Computed values

wurtzite AlN [P63mc], Be on Al's site next to Mg on Al's site, charge -1, spin 1/2, about Cs symmetry, nucleus: Mg with 4 N at 1.98 to 2.20 Å, part of the defect, 2.2 Å from the atom with the most spin by DD-PBE0 on HSE06 geometries -> magnesium-25 quadrupole coupling constant eQV_zz/h 19.2 MHz, spin density integrated over the atom's Voronoi cell 0.034 electrons
MgO, Hg(Mg), charge +1, spin 1/2, about D4h symmetry, nucleus: Mg with 6 O at 2.05 to 2.10 Å, 4.26 Å from the atom with the most spin, mean of 4 alike by HSE06 -> magnesium-25 quadrupole coupling constant eQV_zz/h 0.88 MHz, spin density integrated over the atom's Voronoi cell 0.006 electrons, atomic p spin population ρp (PAW sphere) 0.002 electrons, Nd↑ − Nd↓ in the atom's PAW sphere 0.001 electrons